Calculated properties

compound  case  functional  remark  energy required for removal at the least strongly held site found, any ligands being taken from the surface [eV]
Br adsorbed on clean Ag(100), coverage 12.0 nm⁻²  removal of one surface atom as AgBr(g), 1.33 nm² supercell  rev-vdW-DF2//r²SCAN+rVV10  not checked against measurements; a rebuilt layer, which a real surface needn't reach; an upper bound  2.11
I adsorbed on clean Pt(111), coverage 5.0 nm⁻²  removal of one surface atom as PtI4(g), 0.80 nm² supercell  RPBE//r²SCAN+rVV10  not checked against measurements; an upper bound; r2SCAN+rVV10's magnetism here may be an artefact  4.85
Br adsorbed on clean Cu(111), coverage 1.5 nm⁻²  removal of one surface atom as Cu(g), 0.66 nm² supercell  RPBE//r²SCAN+rVV10  not checked against measurements; an upper bound  3.52
m-HfO₂(-111), initially bare, θ(HCl) = 3.1 nm⁻²  removal of one surface atom as H2O(g), 1.31 nm² supercell  rev-vdW-DF2//r²SCAN+rVV10  not checked against measurements; a rebuilt layer, which a real surface needn't reach; an upper bound  1.95